Simulation summary

According to DFT-r2SCAN, monoclinic Lu2MgB4O10 (P2_1/c, #14) has an average volume per atom of 8.8 Å3/atom.